compound	space group	theory	states at the Fermi level per eV per atom of its element (Nb 4d)	states at the Fermi level per eV per atom of its element (Mn 3d)
Nb3Mn	Fm-3m	r²SCAN	0.77	1.01